- gaseous Mo(vtms)(CO)5, name: pentacarbonyl(vinyltrimethylsilane)molybdenum: ωB97X-D3(BJ) zero-point energy 5.418 eV
- hydroxylated wurtzite ZnO(0001) (5.6 bridging OH/nm²), surface O atom (bonded to H and Zn, and to Si of the adsorbate; 0.6 Å above the adsorbate-free surface's top heavy atom) beside intact adsorbed trisilylamine, coverage 0.92 per nm²: r²SCAN ΔSCF on r²SCAN+rVV10 geometries (remark: its lab check passed, but had no case like this; the slab has an unscreened polarization field; at best metastable, as a reacted form is lower; a bond of the surface opens) final-state relaxation term in BE(O 1s) − BE(substrate O 1s) 1.21 eV